{"formula": "SnP₂N₄", "sg": "Pna2₁, No. 33", "case": "(110) slab", "xc": "r2SCAN+rVV10", "E_vac − E_VBM [eV]": 5.24}
{"formula": "Y₃Mg₅₀Zr", "sg": "P3m1, No. 156", "xc": "r2SCAN meta-GGA", "K0 [GPa]": 39}